First-principles data

| crystal | symmetry | method | remark | magnetic moment [μB per atom] |
|---|---|---|---|---|
| potassium molybdenum oxide K2Mo2O7 | #15 | HSE06 hybrid DFT | - | 0.0 |
| magnesium manganese iron sulfide MgMnFeS3 | #156 | r2SCAN+rVV10 | - | 0.0 |
| Rh2SbTe6 | #148 | r2SCAN meta-GGA | - | 0.0 |
| Cr3Si-type Ti3Pt | - | r2SCAN meta-GGA | the magnetic order is undecided | 0.1 |
| GeMoO4 | #12 | r2SCAN meta-GGA | - | 0.0 |
| Ta-Co compound Ta6Co7 | #166 | r2SCAN meta-GGA | - | 0.0 |
| nickel manganese oxide Ni2Mn3O8 | #96 | r2SCAN meta-GGA | - | 0.0 |
| Na2CdGeS4 | Pmn21 | r2SCAN+rVV10 | - | 0.0 |
| Ta-In compound Ta3In | #223 | r2SCAN meta-GGA | - | 0.0 |
| CrCoP | P-62m | r2SCAN meta-GGA | - | 0.0 |
| ZnGaAsPo | #186 | r2SCAN meta-GGA | - | 0.0 |
| lanthanum manganese hafnium oxide LaMnHfO5 | #55 | r2SCAN+U | - | 0.0 |
| strontium mercury sulfide SrHgS2 | #166 | r2SCAN+rVV10 | - | 0.0 |
| NbFe4Al7 | P4/mmm | r2SCAN meta-GGA | - | 0.1 |
| VOF | P41212 | r2SCAN+U | - | 0.7 |
| CsMn2SbBr2 | P222 | r2SCAN meta-GGA | - | 0.0 |
| NiSeO3 | #62 | r2SCAN+U | - | 0.0 |
| Ta-Nb-Mn-Sn compound TaNb7Mn16Sn8 | #25 | r2SCAN meta-GGA | - | 1.5 |
| Zr3NbFe8 | P-4m2 | r2SCAN+rVV10 | - | 1.2 |
| chromium iridium carbide Cr8IrC7 | #187 | DFT (PBEsol) | - | 0.0 |
| Cu2Co3O4 | I-42m | r2SCAN+U | - | 0.0 |
| Co-Pd-Ga compound CoPd7Ga4 | #6 | DFT-LDA | the magnetic order is undecided | 0.0 |
| MnVO3 | Cc | r2SCAN+U | - | 0.0 |
| BaSb2Te4 | #62 | HSEsol | - | 0.0 |